Computed values

| Compound | Space group | Method | Surface energy [J/m2] |
|---|---|---|---|
| tetragonal Ga$_{4}$Co$_{5}$Mn(110) surface | P4/mmm | r2SCAN | 1.7 |
| hexagonal Y$_{3}$GeN$_{2}$(10-11) surface | P6$_{3}$/mmc | r2SCAN | 1.3 |